Calculations on the (100) surface of Ni₄Pt₄Co (No. 139) (4.0 Å thick film) with PBEsol yield a surface energy per unit area of 2.52 J/m².

Calculations on the (100) surface of Sn₃RuSr (No. 107) (4.8 Å thick film) with r²SCAN+SOC yield a surface energy per unit area of 0.79 J/m².

With PBEsol, we obtain for the (010) surface of Sn₃HgSbP (No. 11) (6.0 Å thick film) a surface energy per unit area of 0.40 J/m².

Calculations on the (101) surface of Sn₂GaZr₅ (No. 140) (12.2 Å thick film) with PBEsol yield a surface energy per unit area of 1.77 J/m².

Calculations on the (100) surface of CoNi2Zn (I4/mmm) (5.3 Å film) with LDA (remark: doubtful: it includes the strain energy of another functional's geometry) yield a surface energy per unit area of 2.88 J/m².

Calculations on the (110) surface of PtRh (No. 141) (6.8 Å thick film) with rev-vdW-DF2 (remark: doubtful: it includes the strain energy of another functional's geometry) yield a surface energy per unit area of 2.57 J/m².

Calculations on the (110) surface of AlAgCo (No. 107) (8.2 Å thick film) with r2SCAN yield a surface energy per unit area of 1.69 J/m².

Calculations on the (110) surface of CoIr₂Ru (No. 123) (7.5 Å thick film) with PBEsol yield a surface energy per unit area of 3.29 J/m².